First-principles data

When LiSn(PO₄)(OH) (space group P1̄) is calculated with r2SCAN, the electron mass (at 27° from [111]) is 0.66 m_e, the electron mass (at 20° from [1−10]) is 1.3 m_e and the electron mass (at 9° from [10−1]) is 1.8 m_e.

When KCu₂ICl₂ (space group P2₁/m) is calculated with r2SCAN+rVV10, the electron mass (along a) is 0.33 m_e, the electron mass (along b) is 0.44 m_e and the electron mass (normal to the ab plane) is 0.56 m_e.

We ran r2SCAN+rVV10 on LiTlNpCl₆ (space group P3̄1c) and found that its electron mass (in the ab plane) is 22 m_e and its electron mass (along c) is 43 m_e.

When K2NaVS4 (space group Pmn21) is calculated with r2SCAN+rVV10, the electron mass (along c) is 1.4 m_e, the electron mass (along a) is 2.1 m_e and the electron mass (along b) is 2.8 m_e.

We ran r2SCAN on Ba3Gd2O5Br2 (space group I4/mmm) and found that its electron mass (in the ab plane) is 0.56 m_e and its electron mass (along c) is 2.0 m_e.

When thallium trifluoride (space group Pnma) is calculated with r2SCAN, the electron mass (along b) is 0.32 m_e, the electron mass (along a) is 0.32 m_e and the electron mass (along c) is 0.33 m_e.

We ran r2SCAN+rVV10 on SrAgPaS₄ (space group Imma) and found that its electron mass (along a) is 3.8 m_e and its electron mass (along b) is 12 m_e.

When C₁₃H₁₇ClN₄O₄ (space group P2₁) is calculated with r2SCAN+rVV10, the electron mass (at 11° from the normal to the bc plane) is 4.6 m_e and the electron mass (at 11° from c) is 11 m_e.

When RbKSnSe3 (space group P-1) is calculated with r2SCAN+rVV10, the electron mass (at 20° from [10−1]) is 0.38 m_e, the electron mass (at 16° from [1−10]) is 0.46 m_e and the electron mass (at 15° from [101]) is 0.66 m_e.

We ran r2SCAN+U on FeHfSbO₆ (space group P4₂nm) and found that its electron mass (in the ab plane) is 21 m_e and its electron mass (along c) is 1.5 m_e.

When CaLaCuGaO₅ (space group Cm) is calculated with r2SCAN, the electron mass (at 3° from c) is 0.98 m_e and the electron mass (at 3° from the normal to the bc plane) is 1.1 m_e.

When Tl₂PbPaBr₈ (space group P2/m) is calculated with r2SCAN+rVV10, the electron mass (at 5° from [10−1]) is 10 m_e, the electron mass (along b) is 17 m_e and the electron mass (at 14° from [101]) is 31 m_e.

When CsKCl2F2 (space group I4mm) is calculated with r2SCAN, the electron mass (in the ab plane) is 5.5 m_e and the electron mass (along c) is 1.4 m_e.

When KYCl₄ (space group P2/c) is calculated with r2SCAN+rVV10, the electron mass (at 10° from [10−1]) is 4.2 m_e, the electron mass (along b) is 5.8 m_e and the electron mass (at 9° from [101]) is 9.0 m_e.

We ran r2SCAN+rVV10 on InGeF₃ (space group P2₁) and found that its electron mass (along b) is 0.32 m_e, its electron mass (at 18° from the normal to the bc plane) is 0.59 m_e and its electron mass (at 18° from c) is 1.1 m_e.

We ran r2SCAN+rVV10 on EuYAuTe3 (space group Cmcm) and found that its electron mass (along a) is 0.34 m_e, its electron mass (along b) is 0.74 m_e and its electron mass (along c) is 0.88 m_e.

We ran r2SCAN on AlVO4 (space group P63mc) and found that its electron mass (in the ab plane) is 5.0 m_e and its electron mass (along c) is 2.7 m_e.

We ran r2SCAN+rVV10 on C₁₀H₁₆O₁₀Zn (space group P1̄) and found that its electron mass (along b) is 1.0 m_e and its electron mass (at 4° from a) is 3.6 m_e.

We ran r2SCAN on silver(I) chromate (space group Pnma) and found that its electron mass (along c) is 3.0 m_e, its electron mass (along b) is 6.1 m_e and its electron mass (along a) is 17 m_e.

When MnPaTeS₂ (space group P2₁/m) is calculated with r2SCAN, the electron mass (along b) is 5.1 m_e and the electron mass (along c) is 21 m_e.

We ran r2SCAN+U on Rb2BiCo3F12 (space group C2/m) and found that its electron mass (at 19° from the normal to the ab plane) is 5.6 m_e and its electron mass (along b) is 14 m_e.

We ran r2SCAN on Ti(PO4)F (space group C2/c) and found that its electron mass (at 6° from c) is 1.9 m_e, its electron mass (at 6° from the normal to the bc plane) is 2.2 m_e and its electron mass (along b) is 12 m_e.

We ran r2SCAN on CaPr₂B₁₀O₁₉ (space group C2) and found that its electron mass (along b) is 9.1 m_e, its electron mass (at 10° from [101]) is 14 m_e and its electron mass (at 21° from [10−1]) is 27 m_e.

When C12H8Cl2N4Pd (space group P21/c) is calculated with r2SCAN+rVV10, the electron mass (at 5° from c) is 2.6 m_e and the electron mass (at 5° from the normal to the bc plane) is 4.9 m_e.